monoclinic HfZrVTe₆ (hafnium zirconium vanadium telluride) in Cm, No. 8 was studied in rVV10, where its calculated band gap equals 0.0 eV.